DFT results

Task: estimate the GGA-PBE result for the (001) surface of Ta2VC3 (Immm) (18.6 Å film).
Answer: density of states within about 0.2 eV of the Fermi energy 0.516 states/eV per atom

Q: What does GGA-PBEsol give for the (100) surface plane of CeNi$_2$Ge$_2$ (#139) (film 4.1 angstroms in thickness) (remark: doubtful)?
A: The density of states within about 0.2 eV of the Fermi energy is 1.810 states/eV per atom.